When t-phase (P42/nmc) ZrO2 with Gd and Ti dopants on 6.25% and 3.12% of the cation sites and compensating vacancies on 1.56% of the O sublattice (relaxed lattice parameters and positions (zero stress), one Zr29Gd2TiO63 SQS, no configurational averaging) is calculated with PBEsol (remark: not checked against measurements; 4f levels left out), the computed band gap Eg (counting any defect levels) is 3.60 eV.
We ran PBEsol on monoclinic (P21/c) ZrO2 with Ti on 12.5% of the cation sites (clamped to the polar phase's (001) plane at -2% biaxial strain, in its own lowest orientation, one quasi-random Zr28Ti4O64 cell) (remark: not checked against measurements) and found that its computed band gap Eg (counting any defect levels) is 3.05 eV.